Calculated properties

AsGa3In3N5 [P3m1], substitutional carbon on the nitrogen site (site 2 of 5), site fraction 1/20 by PET-OMat-S (machine-learned potential) -> substitution energy E_sub 2.17 eV
ordered Zr2.5Ti0.5Zn2 [P4/mmm], neutral zinc-site vacancy (site 1 of 2), relative to the pure elements, supercell of 40 atoms by DFT-PBEsol -> formation enthalpy 1.69 eV
HfZr2TiN4 [P3m1], neutral N vacancy (next to 2 N, 3 Ti and 3 Zr), 32-atom cell, from the pure elements by DFT-r2SCAN -> formation enthalpy 3.28 eV
Ga2MnRh2Ru [Cm] by DFT-HSE06 -> computed bandgap 0.00 eV
GdBiO4 [P21/c], (001) surface, 3.9 Å film by DFT-PBEsol -> magnetic moment 1.17 Bohr magnetons per atom
Al2Pd9Ti [P4/mmm], substitutional platinum on the palladium site (site 3 of 4), site fraction 1/36 by SevenNet-0 (machine-learned potential) -> substitution energy E_sub -0.21 eV
MoSe8TiW2 [Pmm2], substitutional bromine on the selenium site (next to 1 Mo and 2 W), site fraction 1/16 by rVV10 -> substitution energy E_sub 0.43 eV
FeGe4Pt3Y2 [P-4m2], neutral yttrium antisite on the platinum site (4-fold site), periodic cell with 30 atoms by DFT-PBEsol -> mean outward relaxation of the nearest neighbours around the defect 0.202 Å, maximum host-atom displacement 0.225 Å
Mg3Pd4Sb [R-3m], neutral magnesium-site vacancy (8-fold site), relative to the pure elements, supercell of 32 atoms by DFT-r2SCAN -> formation enthalpy 2.47 eV
AsRhZr [F-43m], (110) surface plane, 4.3 Å thick layer by WC -> electron affinity (EA) 3.43 eV
F6TaTl [Fm-3m], (110) surface plane, 10.0 Å thick layer by DFT-r2SCAN -> ionisation energy 8.23 eV
AgMgPdZr [F-43m], neutral magnesium antisite on the zirconium site, relative to the pure elements, supercell of 32 atoms by DFT-PBEsol -> formation enthalpy 0.02 eV